crystal, system, functional, instantaneous restoring force experienced by H at time 2.21 fs [eV/Å], instantaneous restoring force experienced by H at time 4.99 fs [eV/Å], instantaneous restoring force experienced by H at time 8.91 fs [eV/Å], instantaneous restoring force experienced by H at time 14.12 fs [eV/Å]
hydrogen-terminated germanium (110) surface with one H on each topmost atom, "recoil ejection of H from the surface, outermost H atom with 1 H-Ge bond to the surface, 3.397 eV recoil along the outward surface normal, 1.36 nm² cell, 0 K, single trajectory", r2SCAN molecular dynamics, 2.46, 2.19, 0.85, 0.39